Simulation summary

trigonal LiAgTc2O8 (space group P-3m1) | r²SCAN | E_form: -1.48 eV atom⁻¹
LaCu2Ge3 (space group I4/mmm) | r²SCAN | E_form: -0.43 eV atom⁻¹
orthorhombic CsAuPuSe3 (space group Cmcm) | r2SCAN+rVV10 shifted to the HSE06 gap | refractive index along the a axis at 589 nm: 2.27 | index of refraction along b at a wavelength of 589 nm: 2.66 | RI at 589 nm (along c): 1.38
rhombohedral BaYbAsCl (space group R3m) | r2SCAN+rVV10 | E_form: -1.92 eV atom⁻¹
K3NaZn2Ge2 (space group Pm) | r²SCAN | K 3p orbital occupancy per atom: 6.0 | centre of gravity of the occupied K 3p states with respect to the top of the valence band: -15.21 eV | Zn 3d orbital occupancy per atom: 10 | centre of gravity of the occupied Zn 3d states with respect to the top of the valence band: -7.19 eV | Ge 4s orbital occupancy per atom: 1.7 | centre of gravity of the occupied Ge 4s states with respect to the top of the valence band: -7.65 eV
cubic HfFe4Ga (space group F-43m) | r²SCAN (remark: metallic, and in good metals electrons carry most of the heat) | B/G: 1.63 | compressional wave velocity: 4.53 km s⁻¹ | transverse sound velocity: 2.63 km s⁻¹ | mean sound velocity vm: 2.92 km s⁻¹ | Debye temperature: 365 K | minimum lattice thermal conductivity: 0.96 W/m·K
rhombohedral Mg7Pd (space group R-3m) | r²SCAN | ε2^inter(0.5 eV): 52 | ε2^inter(0.75 eV): 29 | ε2^inter(1 eV): 44 | ε2^inter(1.25 eV): 62 | ε2^inter(1.5 eV): 45 | ε2^inter(2 eV): 17
hexagonal MnCo3 (space group P-6m2) | r²SCAN | relative change in magnetic moment per unit volumetric strain, (dM/M)/(dV/V): 0.63 | bulk modulus (K): 167 GPa
tetragonal Ba2LaB18 (space group P4/mmm) | r²SCAN | spectral width of the indefinite-permittivity range: 0.12 eV | average interband ε₂ between 800 and 2500 nm: 5.5
tetragonal La2NiPd3Ge4 (space group P-4m2) | r²SCAN | calculated bandgap: 0.00 eV
cubic ZrTa2 (space group Fd-3m) | r²SCAN | average atomic basin volume of zirconium from Bader analysis: 16.5 Å^3 | average atomic basin volume of tantalum from Bader analysis: 22.1 Å^3
BaPdO3 (space group R-3m) | r²SCAN | electron effective mass in the ab plane: 1.1 m₀ | electron effective mass along the c axis: 7.9 m₀
trigonal Cs3Na2NpCl9 (space group P-3m1) | r2SCAN+rVV10 shifted to the HSE06 gap | ordinary index no at 589 nm (E ⊥ c): 1.72 | RI at 589 nm (along c): 1.74
orthorhombic Cs2LiCdSb2 (space group Ibam) | r2SCAN+rVV10 | unscreened plasma frequency: 1.94 eV | rms electron group velocity at EF: 2.68 ×10⁵ m/s | ρλ: 40.2 ×10⁻¹⁶ Ω m² | minimum plasma frequency: 0.51 eV | Drude plasma energy (maximum over directions): 2.35 eV | ρλ along the most favorable axis: 27.4 ×10⁻¹⁶ Ω m²
MnFeNiSn (space group F-43m), 119Sn Mössbauer spectrum | r²SCAN | isomer shift (IS) at the Sn site relative to CaSnO3 or SnO2: 1.28 mm/s | quadrupole splitting ΔEQ of Sn: 0.01 mm/s | principal EFG component Vzz at the Sn site: -0.113 ×10²¹ V/m² | EFG asymmetry parameter η at the Sn site: 0.00
cubic BaCaAuBi (space group F-43m) | r2SCAN+rVV10 shifted to the HSE06 gap | n∞: 4.78 | ε_inf: 22.9 | index of refraction n for 589 nm light: 4.03 | direct absorption edge (α = 1 μm⁻¹): 1.03 eV | calculated absorption threshold measured from the band-gap energy: 0.40 eV | direct absorption edge (α = 10 μm⁻¹): 1.03 eV
tetragonal Y3MgZn2 (space group P4/mmm) | r²SCAN | magnetization: 0.019 T | spin polarization at EF: -3 %
Y6RhP2S3 (space group C2/m) | r²SCAN | wavelength at the reflectance minimum: 700 nm | R_min at the reflectivity dip: 28 %
monoclinic Pd6PtAu2 (space group C2/m) | r²SCAN | product of resistivity and electron mean free path along the least favourable axis: 11.2 ×10⁻¹⁶ Ω m² | current spin polarization: 19 %
Ca3Si3O8(OH)2 (space group P-1) | r²SCAN | K0: 82 GPa
monoclinic CeOBr2 (space group P21/m) | r2SCAN + spin-orbit coupling | SOC-induced valence-band spin splitting: 0.00 meV | coefficient α of the SOC-induced valence-band spin splitting: 0.00 eV Å | conduction band spin-splitting energy: 0.00 meV | spin-splitting strength α in the conduction band: 0.00 eV Å
hexagonal La6MnSb2 (space group P-62m) | r2SCAN+rVV10 | atomic volume: 32.7 Å^3/atom
monoclinic Ag5Al4 (space group C2/m) | r²SCAN | K0: 102 GPa
V3ZnN (space group Cmcm) | r²SCAN | ε2^inter(0.5 eV): 71 | ε2^inter(0.75 eV): 63 | ε2^inter(1 eV): 49 | ε2^inter(1.25 eV): 36 | ε2^inter(1.5 eV): 30 | ε2^inter(2 eV): 25